* chalcopyrite GaInP2: DFT (r2SCAN) constant-volume specific heat (Cv, 298 K) 0.359 J/g·K
* Lu2O7Si2 (P4_32_12): DFT (r2SCAN) constant-volume specific heat (Cv, 298 K) 0.361 J/g·K